## CdMgRb2F6 (Fm-3m, No. 225), biaxially strained by -2% in the (001) plane
rSCAN results
calculated band gap: 5.92 eV

## Ag2Rb2Cs2PAs (Pm, No. 6)
HSE06 hybrid DFT results
calculated band gap: 1.73 eV